First-principles data

Ba3Sn2S7 [P21/c] | hybrid DFT (HSE06) | calculated smallest direct gap 3.33 eV | calculated band-gap energy (incl. SOC) 3.31 eV | calculated minimum direct band gap with spin-orbit coupling 3.31 eV
CsGdMgTe<sub>3</sub> [No. 63] | hybrid DFT (HSE06) | calculated smallest direct gap 2.52 eV | calculated band-gap energy (incl. SOC) 2.04 eV
Ba8W3Re2O24 [R-3m] | hybrid DFT (HSE06) | calculated smallest direct gap 0.39 eV | calculated band-gap energy (incl. SOC) 0.31 eV | calculated minimum direct band gap with spin-orbit coupling 0.31 eV
ReCeK2O6 [P4mm] | hybrid DFT (HSE06) | calculated smallest direct gap 1.32 eV